Computed values

Be substituting for W in amorphous W39Si23N38, site-averaged by PBEsol on r2SCAN geometries (remark: not checked against measurements; a learned potential made the glass; some hops differ from the host atom's; only 2 sites gave a value; sites were chosen for an easy hop of the host's atom) => binding energy to a neighboring W vacancy (positive = attractive) 0.02 eV, difference in vacancy-mediated diffusion activation energy from W self-diffusion, taken as barrier difference less vacancy binding energy -1.13 eV
Ge substituting for W in amorphous W50Si20N30, site-averaged by PBEsol on r2SCAN geometries (remark: not checked against measurements; a learned potential made the glass; only 1 site gave a value; sites were chosen for an easy hop of the host's atom) => binding energy to a neighboring W vacancy (positive = attractive) 0.27 eV, activation barrier for a jump into an adjacent vacant W site 1.18 eV, difference in vacancy-mediated diffusion activation energy from W self-diffusion, taken as barrier difference less vacancy binding energy -1.01 eV
Zr substituting for W in amorphous W2C, site-averaged by r2SCAN (remark: not checked against measurements; a learned potential made the glass; sites were chosen for an easy hop of the host's atom) => binding energy to a neighboring W vacancy (positive = attractive) 0.26 eV, activation barrier for a jump into an adjacent vacant W site 0.39 eV, difference in vacancy-mediated diffusion activation energy from W self-diffusion, taken as barrier difference less vacancy binding energy -0.87 eV
Re substituting for W in amorphous W50Si20N30, site-averaged by r2SCAN (remark: not checked against measurements; a learned potential made the glass; sites were chosen for an easy hop of the host's atom) => binding energy to a neighboring W vacancy (positive = attractive) -0.04 eV, activation barrier for a jump into an adjacent vacant W site 1.18 eV, difference in vacancy-mediated diffusion activation energy from W self-diffusion, taken as barrier difference less vacancy binding energy 0.01 eV
Y substituting for W in amorphous W2N, site-averaged by r2SCAN (remark: not checked against measurements; a learned potential made the glass; only 2 sites gave a value; sites were chosen for an easy hop of the host's atom) => binding energy to a neighboring W vacancy (positive = attractive) 0.94 eV
Sb substituting for W in amorphous W36Si14N50, site-averaged by r2SCAN (remark: not checked against measurements; a learned potential made the glass; only 1 site gave a value; sites were chosen for an easy hop of the host's atom) => binding energy to a neighboring W vacancy (positive = attractive) 0.77 eV, difference in vacancy-mediated diffusion activation energy from W self-diffusion, taken as barrier difference less vacancy binding energy -0.55 eV
Nb substituting for W in amorphous Ta40W35Si25, site-averaged by r2SCAN (remark: not checked against measurements; a learned potential made the glass; only 2 sites gave a value; sites were chosen for an easy hop of the host's atom) => binding energy to a neighboring W vacancy (positive = attractive) 0.01 eV, activation barrier for a jump into an adjacent vacant W site 1.19 eV, difference in vacancy-mediated diffusion activation energy from W self-diffusion, taken as barrier difference less vacancy binding energy -0.37 eV
Ge substituting for W in amorphous W2N, site-averaged by PBEsol on r2SCAN geometries (remark: not checked against measurements; a learned potential made the glass; sites were chosen for an easy hop of the host's atom) => binding energy to a neighboring W vacancy (positive = attractive) 0.06 eV